First-principles data

TcCsHBr6 (P-1)
functional: r2SCAN+rVV10
mean spins with what they induce (Tc): 3 μB

CsRbPbBr4 (I4mm)
functional: HSE06
computed band gap: 2.78 eV

Ge2MoO6 (C2/c)
functional: r2SCAN+U shifted to the HSE06 gap
refractive index at 589 nm (at 39° from c): 1.92
refractive index at 589 nm (at 19° from a): 2.13
refractive index at 589 nm (along b): 2.16

FeRhIrGa (F-43m)
functional: r²SCAN
electrons per atom (filled shells, Ga 4s): 1.2
band centre from the Fermi level (filled shells, Ga 4s): -8.30 eV
electrons per atom (filled shells, Ga 4p): 2.4
band centre from the Fermi level (filled shells, Ga 4p): -4.89 eV

MoNbS4 (P-6m2)
functional: r²SCAN
mean spins with what they induce (Nb): 1.27 μB

SrZn2Al5 (Immm)
functional: r²SCAN
volume: 19.1 Å³ per atom

InMn2CrN (P4/mmm)
functional: r²SCAN
colour CIELAB (L*): 75
colour CIELAB (a*): 3
colour CIELAB (b*): 2
colour CIELAB (C*): 3

Sn2Pd8Zr (C2/m)
functional: r²SCAN
mean Bader basin volume (Zr): 12.7 Å³
mean Bader basin volume (Pd): 17.0 Å³
mean Bader basin volume (Sn): 16.0 Å³

CoRa2B6O12 (R-3)
functional: HSE06
computed least direct gap: 5.02 eV
computed band gap with spin-orbit coupling: 5.01 eV

Ti4InTe8 (R-3m)
functional: r2SCAN+rVV10
formation energy: -0.74 eV per atom

C20H15N3O (P-1)
functional: r2SCAN+rVV10
electrons per atom (filled shells, N 2p): 3.3
band centre from the valence band top (filled shells, N 2p): -4.95 eV

Co2Y5 (C2/c)
functional: r²SCAN
log moment slope with log volume: 4.37
hydrostatic bulk modulus: 46.8 GPa